Task: estimate the DFT (r2SCAN) result for a (100) slab of HgTiTeO6 (space group Pna2_1).
Answer: cation-site H2O adsorption energy -0.85 eV

Task: estimate the DFT (r2SCAN) result for Hf3Nb2Sb3 (space group P4/nmm).
Answer: volume per atom 21 Å³ per atom

Task: estimate the DFT (r2SCAN) result for Lu2Hf3ZrC3N3 (space group Pmma).
Answer: bulk modulus B_0 227 GPa

Q: What does r²SCAN+rVV10 give for MgZn2TeSe2 (space group Cmc2_1)?
A: The theoretical density is 4.77 g cm⁻³, the decomposition energy ΔE_d (compound minus competing phases) is 52 meV atom⁻¹ and the cohesion energy is 3.06 eV/atom.

Task: estimate the hybrid DFT (HSE06) result for GaAl3Sb4 (space group I-42m).
Answer: calculated smallest direct band-gap energy E_g,dir 1.66 eV and calculated electronic band gap E_g with SOC included 1.23 eV

Task: estimate the DFT (r2SCAN) result for Pm8Al3N6 (space group P-3m1).
Answer: enthalpy of formation -1.3 eV/atom

Q: What does DFT (r2SCAN) give for Sn2(CN2)3 (space group R-3c)?
A: The theoretical density is 3.40 g cm⁻³, the decomposition energy ΔE_d (compound minus competing phases) is 283 meV atom⁻¹ and the cohesion energy is 5.01 eV/atom.

Q: What does r²SCAN+rVV10 give for CsScTe4 (space group I41/a)?
A: The net magnetization is 0.0 μB per atom.

Task: estimate the DFT (r2SCAN) result for a (01-2) slab of Ag15Ge2P15N32 (space group P1) (remark: perhaps lowered by a distortion).
Answer: E_surf 1.5 J/m^2

Q: What does DFT (r2SCAN) give for perovskite DyGaO3?
A: The enthalpy of formation is -3.0 eV/atom.

Q: What does DFT (r2SCAN) give for Ca4Bi2O9 (space group P-3c1)?
A: The vertical energy gap from the conduction band edge to the next band up is 0.62 eV, the closest approach in energy of the top valence band to the next lower band around the VBM is 0.00 eV, the m_h* along the lightest direction is 2.63 m0, the largest principal effective mass of holes is 5.11 m0, the abs(E_v↑ − E_v↓) is 0.00 eV and the VB1–VB2 splitting at the VBM is 0.11 eV.

Q: What does DFT (r2SCAN) give for a (40-1) slab of CoGaAl2O6 (space group Cm) (no spin)?
A: The E_surf is 1.4 J/m^2.

Q: What does DD-RSH-CAM with spin-orbit coupling give for GeOsSe (space group Pmn2_1)?
A: The calculated smallest vertical gap relative to the band gap E_g, both from DD-RSH-CAM is 0.43 eV.

Q: What does DFT (r2SCAN) give for a (101) slab of RhPt5Ge2 (space group I422) (slab: large)?
A: The E_ads of H2O (r2SCAN) is -0.53 eV, the E_ads of NH3 (r2SCAN) is -1.04 eV and the adsorption energy of H2O relative to that of NH3 at the r²SCAN level is 0.52 eV.

Task: estimate the DFT (r2SCAN) result for the (311) surface of MoCoGe (space group F-43m).
Answer: E_surf 1.9 J/m^2

Task: estimate the DFT (r2SCAN) result for NiAlIO6 (space group P42nm).
Answer: net magnetization 0.0 μB per atom

Q: What does DFT (r2SCAN) give for inverse spinel MgFe2O4 (space group P4_122)?
A: The net magnetization is 0.0 μB per atom.
As measured, MgFe2O4 (spinel, Fd-3m) has a saturation moment per atom of 0.157 μB (extrapolated to 0 K).

Task: estimate the r²SCAN+U result for Ag2MoO5 (space group P-1) (element: O, face: (0 1 0)).
Answer: E_f(V_O) at the surface -0.29 eV

Task: estimate the r²SCAN+rVV10 result for Li2MgSnSe4 (space group P2_1).
Answer: enthalpy of formation -1.1 eV/atom

Task: estimate the DFT (r2SCAN) result for neutral v(La) in LaAu2Si2 (space group I4/mmm) (La-rich).
Answer: E_f 4.6 eV

Q: What does r²SCAN+rVV10 give for fluorite-type MgF2?
A: The calculated E_g is 7.3 eV.
As measured, MgF2 (P42/mnm) has a band gap of 12.2 eV.

Q: What does DFT (r2SCAN) give for a (111) slab of C15 SrIr2?
A: The E_surf is 1.3 J/m^2.

Task: estimate the DFT (r2SCAN) result for BaThAlP3 (space group Pnma).
Answer: volume per atom 25 Å³ per atom

Task: estimate the DFT (r2SCAN) result for Mg3NiTi4N8 (space group P-4m2).
Answer: net magnetization 0.0 μB per atom